{"formula": "Pd2Au3In3 intermetallic", "sg": "P31m", "case": "neutral Pd-on-In antisite (Pd_In), 24-atom cell, from the pure elements", "xc": "r2SCAN+SOC", "formation energy [eV]": 0.5}
{"formula": "Mg5GaSn intermetallic", "sg": "P4/mmm", "xc": "HSEsol", "density of states within about 0.4 eV of the Fermi level [states/eV per atom]": 0.254}